Q: What does r²SCAN+rVV10 give for the reaction Si-C + CH3OH → Si-OCH3 + H-C of one molecule with one Si-C bond in amorphous organosilica (SiCOH) with a quarter of its siloxane linkages replaced by Si-CH2-Si (represented by Si32C16O48H32) (site selected for a low-lying product state, Si–C distance 1.84 Å, first shell of 3 O and 1 C for the attacked Si, 2 H and 2 Si for the leaving C, Si–C–neighbor angles 106°, 111°, 117°) (remark: not checked against measurements; the glass is a bond-switching model)?
A: The energy of the pre-reaction complex relative to the gas-phase molecule and the bare glass is -0.69 eV.

Task: estimate the r²SCAN+rVV10 result for the reaction Si-O + HCl → Si-Cl + H-O of one molecule with one Si-O bond in SiOCN (amorphous, 11 at% H, model formula Si40O40N18C10H14) (for one representative 1.62 Å Si–O bond, attacked Si coordinated by 3 O and 1 N, leaving O by 2 Si, Si–O–Si angle 120°) (remark: not checked against measurements; the glass is a bond-switching model).
Answer: energy of the pre-reaction complex relative to the gas-phase molecule and the bare glass -0.21 eV

Task: estimate the PBE0-D3(BJ) on r²SCAN+rVV10 geometries result for the reaction P-O + CH3OH → P-OCH3 + H-O of one molecule with one P-O bond in PSG with a cation fraction P/(P + Si) of 1/9 (model Si32P4O74) (single site picked for low TS energy, d(P–O) = 1.58 Å, attacked P coordination 4 O, leaving O coordination 1 P + 1 Si, ∠P–O–Si = 137°) (remark: not checked against measurements; the glass is a bond-switching model).
Answer: energy of the pre-reaction complex relative to the gas-phase molecule and the bare glass -0.55 eV

Task: estimate the PBE0-D3(BJ) on r²SCAN+rVV10 geometries result for the reaction Si-O + HBr → Si-Br + H-O of one molecule with one Si-O bond in fluorinated silicate glass (SiOF) containing 7 at.% F (Si36F8O68 cell) (attack at the Si of one SiO4 unit, 1.63 Å bond picked for low final-state energy, leaving O shared by 2 Si with a bridging angle of 128°) (remark: not checked against measurements; the glass is a bond-switching model).
Answer: energy of the pre-reaction complex relative to the gas-phase molecule and the bare glass 0.17 eV

Task: estimate the r²SCAN on r²SCAN+rVV10 geometries result for the reaction Si-O + HCl → Si-Cl + H-O of one molecule with one Si-O bond in SiO2 glass of ordinary density modelled by the bond-switching method (attack at the Si of one SiO4 unit, 1.62 Å bond taken as typical, leaving O shared by 2 Si with a bridging angle of 156°) (remark: not checked against measurements; the glass is a bond-switching model).
Answer: energy of the pre-reaction complex relative to the gas-phase molecule and the bare glass -0.17 eV

Task: estimate the rev-vdW-DF2 on r²SCAN+rVV10 geometries result for the reaction Mg-O + H2 → Mg-H + H-O of one molecule with one Mg-O bond in amorphous MgSiO3 (at one 2.03 Å bond picked as typical, with the attacked Mg bonded to 5 O, and the leaving O to 1 Si and 2 Mg at angles of 121° and 124° to the bond) (remark: not checked against measurements; a learned potential made the glass; the search is unsure in glasses with a metal).
Answer: energy of the pre-reaction complex relative to the gas-phase molecule and the bare glass 0.40 eV

Q: What does PBE0-D3(BJ) on r²SCAN+rVV10 geometries give for the reaction Zn-O + NH3 → Zn-NH2 + H-O of one molecule with one Zn-O bond in ZnSnO3 in the amorphous state (at one 1.92 Å bond of the attacked ZnO4 unit, selected for low transition-state energy, the leaving O bound to 2 Zn and 1 Sn at 123° and 125° from the bond) (remark: not checked against measurements; a learned potential made the glass; other bonds change too; the search is unsure in glasses with a metal)?
A: The energy of the pre-reaction complex relative to the gas-phase molecule and the bare glass is 0.19 eV.

Task: estimate the rev-vdW-DF2 on r²SCAN+rVV10 geometries result for the reaction Ta-N + NH3 → Ta-NH2 + H-N of one molecule with one Ta-N bond in amorphous Ta3N5 (at one 2.06 Å bond picked as typical, with the attacked Ta bonded to 5 N, and the leaving N to 4 Ta at angles of 100°, 112° and 134° to the bond) (remark: not checked against measurements; a learned potential made the glass; other bonds change too; the search is unsure in glasses with a metal).
Answer: energy of the pre-reaction complex relative to the gas-phase molecule and the bare glass 0.76 eV

Q: What does PBE0-D3(BJ) on r²SCAN+rVV10 geometries give for the reaction Ca-O + H2 → Ca-H + H-O of one molecule with one Ca-O bond in CaMgSi2O6 in the amorphous state (for one 2.31 Å bond chosen for a low-energy transition state, attacked Ca bonded to 6 O, leaving O bonded to 1 Si and 2 Ca at 108° and 132° to that bond) (remark: not checked against measurements; a learned potential made the glass; the search is unsure in glasses with a metal)?
A: The energy of the pre-reaction complex relative to the gas-phase molecule and the bare glass is -0.07 eV.

Task: estimate the PBE0-D3(BJ) on r²SCAN+rVV10 geometries result for the reaction Se-Se + H2 → Se-H + H-Se of one molecule with one Se-Se bond in GeSe2 in the amorphous state (at one 2.31 Å bond picked for a low transition state and for a low product, with the attacked Se bonded to 1 Se and 1 Ge, and the leaving Se to 1 Se and 1 Ge at an angle of 100° to the bond) (remark: not checked against measurements; a learned potential made the glass).
Answer: energy of the pre-reaction complex relative to the gas-phase molecule and the bare glass -0.14 eV

Q: What does PBE0-D3(BJ) on r²SCAN+rVV10 geometries give for the reaction Si-O + HBr → Si-Br + H-O of one molecule with one Si-O bond in HfSiO4 in the amorphous state (attack at the Si of one SiO4 unit, 1.62 Å bond taken as typical, leaving O shared by 2 Si with a bridging angle of 138°) (remark: not checked against measurements; a learned potential made the glass; the search is unsure in glasses with a metal)?
A: The energy of the pre-reaction complex relative to the gas-phase molecule and the bare glass is 0.13 eV.

Q: What does r²SCAN+rVV10 give for the reaction Si-O + HBr → Si-Br + H-O of one molecule with one Si-O bond in amorphous SiOₓ with x = 1.75 (modelled as Si40O70) (at one 1.64 Å bond picked for a low product, with the attacked Si bonded to 4 O, and the leaving O to 2 Si at an angle of 128° to the bond) (remark: not checked against measurements; the glass is a bond-switching model)?
A: The energy of the pre-reaction complex relative to the gas-phase molecule and the bare glass is -0.14 eV.

Task: estimate the r²SCAN+rVV10 result for the reaction C=C + HBr → C(Br)-CH of one molecule with one C=C bond in hydrogenated amorphous carbon (a-C:H) with 36% H (modelled as C96H54) (at one 1.34 Å bond picked for a low transition state, with the attacked C bonded to 3 C, and the double bond's other C to 1 H and 2 C at angles of 119° and 126° to the bond) (remark: not checked against measurements; the glass is a bond-switching model).
Answer: energy of the pre-reaction complex relative to the gas-phase molecule and the bare glass -0.11 eV

Q: What does PBE0-D3(BJ) on r²SCAN+rVV10 geometries give for the reaction Si-C + H2S → Si-SH + H-C of one molecule with one Si-C bond in amorphous hydrogenated silicon carbide (a-SiC:H) containing 42 at.% hydrogen (Si40C44H60 model) (for cleavage of one typical Si–C bond of length 1.9 Å, Si center bound to 4 C, departing C bound to 2 H and 2 Si, angles at C of 106°, 108° and 109° to the bond) (remark: not checked against measurements; the glass is a bond-switching model)?
A: The energy of the pre-reaction complex relative to the gas-phase molecule and the bare glass is 0.27 eV.

Task: estimate the rev-vdW-DF2 on r²SCAN+rVV10 geometries result for the reaction B-O + H2S → B-SH + H-O of one molecule with one B-O bond in BPSG dielectric containing three boron and two phosphorus atoms per 14 silicon atoms (represented by Si28B6P4O75) (B–O scission at a site chosen as representative, 1.36 Å bond, target B bound to 3 O, leaving-group O shared by 1 B and 1 Si with a bridging angle of 137°) (remark: not checked against measurements; the glass is a bond-switching model).
Answer: energy of the pre-reaction complex relative to the gas-phase molecule and the bare glass 0.20 eV

Task: estimate the r²SCAN+rVV10 result for the reaction Al-O + CH3OH → Al-OCH3 + H-O of one molecule with one Al-O bond in LaAlO3 in the amorphous state (at one 1.78 Å bond picked for a low transition state and for a low product, with the attacked Al bonded to 4 O, and the leaving O to 3 Al and 1 La at angles of 91°, 92° and 175° to the bond) (remark: not checked against measurements; a learned potential made the glass; the search is unsure in glasses with a metal).
Answer: energy of the pre-reaction complex relative to the gas-phase molecule and the bare glass 0.05 eV

Task: estimate the rev-vdW-DF2 on r²SCAN+rVV10 geometries result for the reaction B-N + H2S → B-SH + H-N of one molecule with one B-N bond in amorphous BN with sp² bonding (one scissile bond of 1.48 Å chosen for a low-energy transition state and product, 3 N around the attacked B, 3 B around the leaving N at 102° and 143° to the scissile bond) (remark: not checked against measurements; the glass is a bond-switching model).
Answer: energy of the pre-reaction complex relative to the gas-phase molecule and the bare glass -0.52 eV

Task: estimate the r²SCAN on r²SCAN+rVV10 geometries result for the reaction Si-OH + HBr → Si-Br + H2O of one molecule with one Si-OH bond in amorphous SiO2 with one OH group to six Si (modelled as Si36O75H6) (at one 1.62 Å bond picked for a low product, with the attacked Si bonded to 4 O, and the leaving O to 1 H and 1 Si at an angle of 118° to the bond) (remark: not checked against measurements; the glass is a bond-switching model).
Answer: energy of the pre-reaction complex relative to the gas-phase molecule and the bare glass -0.26 eV

Q: What does rev-vdW-DF2 on r²SCAN+rVV10 geometries give for the reaction Si-CH3 + H2S → Si-SH + CH4 of one molecule with one Si-CH3 bond in organosilicate glass (SiCOH) in porous form (methyl:Si = 2:3, cell formula Si27C18O45H54) (one representative site, d(Si–C) = 1.84 Å, attacked Si bound to 3 O + 1 C, leaving C to 3 H + 1 Si, ∠Si–C–X = 110°, 111°, 111°) (remark: not checked against measurements; the glass is a bond-switching model)?
A: The energy of the pre-reaction complex relative to the gas-phase molecule and the bare glass is -0.36 eV.

Task: estimate the r²SCAN on r²SCAN+rVV10 geometries result for the reaction Si-H + NH3 → Si-NH2 + H2 of one molecule with one Si-H bond in a-Si:H supercell of composition H12Si108 (hydrogen atomic fraction 10%) (at one representative 1.5 Å bond, attacked Si with bond lengths Si–H 1.50 Å and Si–Si 2.30, 2.32 and 2.32 Å, leaving H bonded to 1 Si) (remark: not checked against measurements; a learned potential made the glass; other bonds change too; some cells of the glass have a lower form).
Answer: energy of the pre-reaction complex relative to the gas-phase molecule and the bare glass -0.24 eV

Q: What does rev-vdW-DF2 on r²SCAN+rVV10 geometries give for the reaction Si-O + HF → Si-F + H-O of one molecule with one Si-O bond in Y2Si2O7 in the amorphous state (attack at the Si of one SiO4 unit, 1.67 Å bond taken as typical, leaving O shared by 2 Si with a bridging angle of 123°) (remark: not checked against measurements; a learned potential made the glass; the search is unsure in glasses with a metal)?
A: The energy of the pre-reaction complex relative to the gas-phase molecule and the bare glass is -0.90 eV.

Task: estimate the rev-vdW-DF2 on r²SCAN+rVV10 geometries result for the reaction W-O + HBr → W-Br + H-O of one molecule with one W-O bond in WO3 in the amorphous state (representative 1.69 Å W–O bond, attacked W with 5 O neighbours, leaving O with 1 W neighbours) (remark: not checked against measurements; a learned potential made the glass; its cells are open ones, with large voids; the search is unsure in glasses with a metal).
Answer: energy of the pre-reaction complex relative to the gas-phase molecule and the bare glass -0.43 eV

Task: estimate the r²SCAN+rVV10 result for the reaction Si-N + HBr → Si-Br + H-N of one molecule with one Si-N bond in Si4O5N2 in the amorphous state (for one 1.75 Å bond chosen to give a low-energy product, with 2 O plus 2 N around the Si under attack and 3 Si around the leaving N, at 88° and 137° to the bond) (remark: not checked against measurements; a learned potential made the glass).
Answer: energy of the pre-reaction complex relative to the gas-phase molecule and the bare glass -0.29 eV

Q: What does r²SCAN on r²SCAN+rVV10 geometries give for the reaction Ta-O + HCl → Ta-Cl + H-O of one molecule with one Ta-O bond in Ta2O5 in the amorphous state (breaking one 2.01 Å bond, chosen for its low saddle-point energy, between an attacked Ta with 5 O ligands and a leaving O linking 3 Ta at 100° and 141° to the bond) (remark: not checked against measurements; a learned potential made the glass; the search is unsure in glasses with a metal)?
A: The energy of the pre-reaction complex relative to the gas-phase molecule and the bare glass is 0.41 eV.